Computed values

formula  symmetry  theory  formation energy per atom [eV/atom]
ScMnRh2  #123  DFT (r2SCAN)  -0.8
CaAu2O4  #88  DFT (r2SCAN)  -1.2